First-principles data

crystal, space group, method, ΔEf [eV per atom]
CaBiSiS₄, P4/nnc, DFT (r2SCAN), -0.98
Be₂B₂O₅, C2, DFT (r2SCAN), -2.70
ordered Mg₀.₅Zn₀.₅O, Pna2₁, hybrid DFT (HSE06), -2.13
MnPt, P4/mmm, DFT (r2SCAN), -0.76
PbTi₃O₇, R3̄m, hybrid DFT (HSE06), -2.75
Ti2B2N, R-3m, DFT (r2SCAN), -1.37
KNaTlBi, P4/nmm, DFT (r2SCAN), -0.41
Li₃ScMo₂Rh₆, Immm, rev-vdW-DF2, -0.33
Ni₁₃O₂₀, P1̄, r2SCAN+U, -0.92
CuPdO2, Pmmm, DFT (r2SCAN), -0.67
ordered ThSn₀.₅Ge₀.₅Te, P4/nmm, DFT (r2SCAN), -1.11
Ag3B5O9, C2, hybrid DFT (HSE06), -1.87